compound & space group & method & result \\
\hline
CaPdZn$_{2}$ & Pnma & r2SCAN & 4d-projected electron count per Pd site in the occupied bands 9.6; occupied Pd 4d band centre relative to E$_{F}$ -3.39 eV; 3d-projected electron count per Zn site in the occupied bands 10; occupied Zn 3d band centre relative to E$_{F}$ -7.37 eV \\
V$_{2}$MnAl & Immm & r2SCAN & 3d-projected electron count per V site in the occupied bands 4.0; occupied V 3d band centre relative to E$_{F}$ -1.31 eV; 3d-projected electron count per Mn site in the occupied bands 5.8; occupied Mn 3d band centre relative to E$_{F}$ -2.17 eV; 3p-projected electron count per Al site in the occupied bands 2.6; occupied Al 3p band centre relative to E$_{F}$ -2.84 eV \\
NiAu$_{3}$Zn & Cmcm & r2SCAN & 3d-projected electron count per Ni site in the occupied bands 9.0; occupied Ni 3d band centre relative to E$_{F}$ -1.10 eV; 5d-projected electron count per Au site in the occupied bands 9.8; occupied Au 5d band centre relative to E$_{F}$ -4.78 eV; 3d-projected electron count per Zn site in the occupied bands 10; occupied Zn 3d band centre relative to E$_{F}$ -7.75 eV \\
Y$_{2}$Ag$_{2}$Sn$_{3}$ & Cmcm & r2SCAN & 5p-projected electron count per Sn site in the occupied bands 3.1; occupied Sn 5p band centre relative to E$_{F}$ -3.12 eV \\